[rVV10] PtCl2Br2 in P2/m (remark: without LO-TO splitting): ω_max(Γ) = 305 cm^-1
[PBEsol] HgZnSn2Sb4 in I-4: single-crystal elastic constant C44 = 25.71 GPa, ν_H = 0.310, polycrystalline longitudinal elastic wave velocity v_l = 3.378 km s⁻¹, polycrystalline transverse sound velocity = 1.773 km s⁻¹, Debye characteristic temperature from elastic data = 184.8 K
[r²SCANh] PtSe2I6 in P-1, at the lattice parameters of PtSe2Br6: calculated VBM–CBM gap = 1.15 eV
[DSH] NaYAs2O7 in C2, uniaxial strain ∥ [100]: +2%, transverse dimensions constant: calculated VBM–CBM gap = 8.03 eV
[EAM (force field)] Pd3Au in Pmm2: volume per atom = 15.4 Å³/atom
[HSE12s+SOC] BaRhZn2 in R3m, at the lattice parameters of BaRhCu2: DOS within ~0.2 eV of E_F = 0.426 states/eV per atom, average Fermi velocity = 4.547 10⁵ m/s
[PET-MAD-S 1.6+D3(BJ) (machine-learned potential)] Ba2SSe in P4/mmm: volume per atom = 34.3 Å³/atom
[PET-MAD-S 1.6 (machine-learned potential)] Hg5SSeTe3 in R3m: minimum optical phonon frequency ω_min at the Γ point (imaginary modes negative) = 12.52 cm^-1